DFT results

We ran r2SCAN on InP:Y (F-43m, [Y] = 1.2×10²¹ cm⁻³, 6.25% of the In sublattice) (periodically repeated neutral impurity, at the pure host's r2SCAN+rVV10 lattice constants, SOC not included) (remark: not checked against measurements) and found that its computed band gap of the undoped host is 1.076 eV and its computed gap between the doped cell's filled and empty bands (at the sampled k-points) is 1.337 eV.

We ran LAK on r2SCAN geometries on MgZnO<sub>2</sub>(Pmc21):Si_Mg 6.25%, 1.3×10²¹ cm⁻³ (long-range-ordered alloy, regularly spaced neutral dopants, constrained to the pristine r2SCAN cell, no SO coupling) (remark: not checked against measurements) and found that its computed band gap of the undoped host is 2.852 eV.

We ran r2SCAN on Pb-doped ZnO (P63mc, 1.39% of Zn sites substituted, 5.9×10²⁰ cm⁻³) (non-SOC calculation, ordered array of neutral impurities, host at its undoped r2SCAN lattice constants) (remark: not checked against measurements) and found that its computed band gap of the undoped host is 1.232 eV and its computed gap between the doped cell's filled and empty bands (at the sampled k-points) is 0.945 eV.

We ran TASK on r2SCAN geometries on Ge (Fd-3m) with Se on 3.12% of the Ge sites (1.4×10²¹ cm⁻³) (periodic array of neutral dopants, at the undoped r2SCAN lattice, no spin-orbit coupling, conduction band edge taken at L) (remark: not checked against measurements; the band edge that is followed isn't the host's outermost in this method) and found that its computed band gap of the undoped host is 0.785 eV.

When P-doped γ-InSe (space group R3m), 3.12% P on the Se sublattice, 5.3×10²⁰ cm⁻³ (layered bulk, q = 0 dopants in a periodic supercell, site adjacent to 3 In on the −z side of its layer, cell fixed at the host r2SCAN+rVV10 lattice, dopant site 3m, spin-orbit coupling not included) is calculated with HSE06 on r2SCAN+rVV10 geometries (remark: not checked against measurements), the computed band gap of the undoped host is 1.118 eV.

We ran TASK on r2SCAN geometries on MgZnO<sub>2</sub>(Pmc21):W_Zn 12.5%, 2.6×10²¹ cm⁻³ (ordered alloy, periodic neutral dopants, undoped r2SCAN lattice parameters, site sym. m, w/o SOC) (remark: not checked against measurements) and found that its computed band gap of the undoped host is 3.776 eV.

We ran TASK on r2SCAN geometries on Be-substituted AlSb (F-43m, 3.12% Be occupancy on the Al site, 5.4×10²⁰ cm⁻³) (periodically repeated neutral impurity, at the pure host's r2SCAN+rVV10 lattice constants, SOC not included) (remark: not checked against measurements) and found that its computed band gap of the undoped host is 2.083 eV.

When c-SrTiO<sub>3</sub>:Ta (Pm-3m) with Ta_Ti on 12.5% of Ti sites, 2.1×10²¹ cm⁻³ (non-SOC calculation, ordered array of neutral impurities, host at its undoped r2SCAN lattice constants) is calculated with LAK on r2SCAN geometries (remark: not checked against measurements), the computed band gap of the undoped host is 2.488 eV.